First-principles data

HSE06 gives the (010) surface of Sc3SiSe2 (space group C2/c) (17.2 Å film) a calculated energy band gap of 0.00 eV.